* (0001) TiCaTeO6 surface (No. 149): r2SCAN meta-GGA valence band maximum below the vacuum level 5.69 eV
* (001) SnAl2HgSe2S4 surface (No. 81): r2SCAN+rVV10 valence band maximum below the vacuum level 6.48 eV
* Mn13Ge2I24 (P-3), (0001) surface: r2SCAN meta-GGA valence band maximum below the vacuum level 5.47 eV
* Be6BCl3F12 (R-3m), (21-31) surface: r2SCAN meta-GGA valence band maximum below the vacuum level 6.83 eV
* (010) NiCdGe2O6 surface (No. 15): r2SCAN meta-GGA valence band maximum below the vacuum level 6.37 eV
* Li2CdSiTe4 (Pmn21), (010) surface: r2SCAN+rVV10 valence band maximum below the vacuum level 5.46 eV
* (100) Mo2Cr3O12 surface (No. 60): r2SCAN meta-GGA valence band maximum below the vacuum level 8.13 eV
* CuSiO3 (P2/m), (100) surface: r2SCAN+U+rVV10 valence band maximum below the vacuum level 6.82 eV
* (110) trippkeite CuAs2O4 surface: r2SCAN+U+rVV10 valence band maximum below the vacuum level 6.39 eV
* (010) orthorhombic CdCu2GeS4 surface: r2SCAN meta-GGA valence band maximum below the vacuum level 5.25 eV
* (110) NbO2Br surface (No. 85): r2SCAN meta-GGA valence band maximum below the vacuum level 7.50 eV
* KBiO3 (R-3), (0001) surface: r2SCAN meta-GGA valence band maximum below the vacuum level 4.70 eV
* (010) AlLaBr6 surface (No. 2): r2SCAN meta-GGA valence band maximum below the vacuum level 7.77 eV
* (10-1) In2GeTe6 surface (No. 15): r2SCAN+rVV10 valence band maximum below the vacuum level 5.43 eV
* NaYTe2 (R-3m), (0001) surface: r2SCAN+rVV10 valence band maximum below the vacuum level 3.20 eV
* (010) AsS surface (No. 60): r2SCAN+rVV10 valence band maximum below the vacuum level 5.01 eV